rev-vdW-DF2 run on Cl* on Si-terminated NbSi2(10-12) with F preadsorbed at a coverage of 13.7 nm⁻², 1.53 nm² cell (remark: this method missed its lab check on clean surfaces; the surface itself rearranges; may include a further rebuilding of the surface) finished: adsorbate binding energy (negative = attractive) = -3.17 eV, ΔE_ads relative to the clean surface (positive = weaker adsorption) = 0.55 eV
rev-vdW-DF2 run on H2 on Si-terminated Mo3Si(110) with 14.8 O atoms per nm² preadsorbed, 1.35 nm² cell (remark: this method missed its lab check on clean surfaces; the surface itself rearranges; the layer rearranges into a lower form than its reference) finished: adsorbate binding energy (negative = attractive) = -0.07 eV
r2SCAN+rVV10//rev-vdW-DF2 run on Si2H6 on the Si-terminated CoSi2(111) surface bearing 0.7 1,4-diisopropyl-1,4-diazabutadiene ligands per nm², 1.49 nm² cell, iPr-dad: 1,4-diisopropyl-1,4-diazabutadiene (remark: the same calculation in rev-vdW-DF2 missed its lab check on clean surfaces) finished: adsorbate binding energy (negative = attractive) = -0.44 eV
r2SCAN+rVV10//rev-vdW-DF2 run on Cu(Me-amd) adsorbed on Al-terminated θ-CuAl2(001) precovered with 21.9 Cu per nm², 1.46 nm² cell, Me-amd: N,N'-dimethylacetamidinate (remark: the same calculation in rev-vdW-DF2 missed its lab check on clean surfaces; the surface itself rearranges; the layer rearranges into a lower form than its reference; an adsorbed state may be short-lived; the layer has a lower arrangement that the search missed; the layer is metastable) finished: adsorbate binding energy (negative = attractive) = -5.34 eV
RPBE//rev-vdW-DF2 run on O2 adsorbed on Ir(211) precovered with 1.8 CH2CHCH2 per nm², 1.09 nm² cell (remark: the same calculation in rev-vdW-DF2 missed its lab check on clean surfaces) finished: adsorbate binding energy (negative = attractive) = -1.92 eV
optB88-vdW//rev-vdW-DF2 run on CH3OH adsorbed on C6H6-precovered Mo(110) with 1.7 C6H6 per nm², 1.75 nm² cell (remark: the same calculation in rev-vdW-DF2 missed its lab check on clean surfaces) finished: adsorbate binding energy (negative = attractive) = -0.79 eV
rev-vdW-DF2 run on CH3 adsorbed on Si-terminated tetragonal WSi2(112) precovered with 16.9 F per nm², 1.24 nm² cell (remark: this method missed its lab check on clean surfaces; the surface itself rearranges; the layer has a lower arrangement that the search missed; may include a further rebuilding of the surface) finished: adsorbate binding energy (negative = attractive) = -2.09 eV
RPBE-D3//r2SCAN+rVV10 run on CF2 adsorbed on GaN(10-10), with one OH on each top Ga and one H on each top N, coverage 1.01 per nm², intact (remark: not checked against measurements; at best metastable, as a reacted form is lower in r2SCAN+rVV10; a bond of the surface opens) finished: electronic adsorption energy ΔE_ads, exothermic negative = -0.60 eV
r2SCAN+rVV10 run on aniline adsorbed on hydroxylated α-Al2O3(0001), with 5.1 terminal OH and 5.1 bridging OH per nm², coverage 0.73 per nm², intact (remark: not checked against measurements; at best metastable, as a reacted form is lower in r2SCAN+rVV10; a bond of the surface opens) finished: electronic adsorption energy ΔE_ads, exothermic negative = -1.20 eV
RPBE//rev-vdW-DF2 run on Zn(C2H5)2 adsorbed on Rh(111) precovered with 5.0 C2H5 per nm², 1.01 nm² cell (remark: the same calculation in rev-vdW-DF2 missed its lab check on clean surfaces; an adsorbed state may be short-lived; only a state on top of the layer, and a chemisorbed one may have been missed) finished: adsorbate binding energy (negative = attractive) = 0.36 eV
rev-vdW-DF2 run on NiCp(NO) adsorbed on Si-terminated NiSi2(111) precovered with 2.6 N(CH3)2 per nm², 1.15 nm² cell (remark: this method missed its lab check on clean surfaces) finished: adsorbate binding energy (negative = attractive) = -1.23 eV, ΔE_ads relative to the clean surface (positive = weaker adsorption) = 0.32 eV
RPBE//rev-vdW-DF2 run on CH3CHNCH3 adsorbed on the Al/Cu-terminated (001) surface of η2-CuAl, indexed with b < c < a (remark: the same calculation in rev-vdW-DF2 missed its lab check) finished: adsorbate binding energy (negative = attractive) = -0.78 eV, formation energy w.r.t. CH4(g) + NH3(g) + H2(g) = 3.02 eV
RPBE//rev-vdW-DF2 run on CpH adsorbed on Al-terminated NiAl(100) (remark: the same calculation in rev-vdW-DF2 missed its lab check) finished: adsorbate binding energy (negative = attractive) = -1.60 eV, formation energy with CH4(g) and H2(g) as reference states = 4.90 eV
ωB97M-V//r2SCAN+rVV10 run on SiH3(NMe2) adsorbed on bare amorphous HfO2, coverage 0.84 per nm², intact (remark: not checked against measurements; one small patch, and a learned potential made the glass) finished: electronic adsorption energy ΔE_ads, exothermic negative = -2.20 eV
rev-vdW-DF2 run on CO adsorbed on Ru/Si-terminated CsCl-type RuSi(110) precovered with 8.2 SiCl per nm², 0.97 nm² cell (remark: this method missed its lab check on clean surfaces; the layer rearranges into a lower form than its reference; the search may have missed a lower arrangement of the layer; the layer is metastable) finished: adsorbate binding energy (negative = attractive) = -0.88 eV, ΔE_ads relative to the clean surface (positive = weaker adsorption) = 0.89 eV
rev-vdW-DF2 run on SiH4 on Si-terminated TaSi2(10-12) with 7.9 Br atoms per nm² preadsorbed, 1.53 nm² cell (remark: this method missed its lab check on clean surfaces; the surface itself rearranges; it may split as it lands; the layer has a lower arrangement that the search missed; may include a further rebuilding of the surface) finished: adsorbate binding energy (negative = attractive) = -0.21 eV